| Crystal | Symmetry | Case | Functional | Remark | Defect formation energy relative to the lowest-energy S site at the Ni-rich limit where a native defect becomes spontaneous [eV] | Defect formation energy relative to the lowest-energy S site at the Si-rich limit where a native defect becomes spontaneous [eV] | Defect formation energy relative to the lowest-energy S site, with chemical potentials halfway between their extremes [eV] |
|---|---|---|---|---|---|---|---|
| nickel monosilicide | No. 62 | one excess S atom, having taken the site of one Ni, which it pushed off | r2SCAN | not checked against measurements; a host atom left its site as it relaxed | 3.54 | 1.91 | 2.48 |